Computed values

According to mBEEF, a neutral V_{Al} center (next to 6 Al, 2 Cu and 6 Ni) in Al6 Cu1 Ni4 Pt1 (P4mm) (calculated in a cell of 24 atoms) has an electronic DOS in a window of about ±0.4 eV centered on the Fermi energy of 0.423 states/eV per atom.
According to r2SCAN meta-GGA, Ag1 La2 Rh4 Sn3 (C222) has an electronic DOS in a window of about ±0.4 eV centered on the Fermi energy of 0.554 states/eV per atom.